{"formula": "TiN", "sg": "#225", "case": "(221) surface, unreconstructed, vicinal to N-terminated (111), second most stable step-edge termination (PBEsol, mid-range chemical potentials), lowest-coordinated atom 2-fold N, excess of 0.33 N atoms per period relative to bulk plus terraces", "xc": "GGA-PBEsol", "remark": "not checked against measurements; may include a rearrangement that the flat terrace's cell can't make", "surface formation energy (chemical potentials midway between the pure elements' limits) [J/m²]": 5.07}